DFT results

An O atom (bonded to 1 In, 1 Ga and 1 Zn; to 2 In, 1 Ga and 1 Zn without the defect; 2.59 Å from the defect) at interstitial H (charge -1; as a hydroxyl; nearest metals Zn at 2.4 Å, Ga at 2.4 Å, Zn at 2.5 Å, In at 2.7 Å and In at 2.8 Å) in a-InGaZnO4 was studied in HSE06 on r2SCAN geometries (remark: such values missed their lab check; a learned potential made the glass; metals trap two of the electrons, and in HSE06 such forms are almost never as stable as charge +1), where its ¹⁷O quadrupolar coupling constant C_Q equals 5.12 MHz.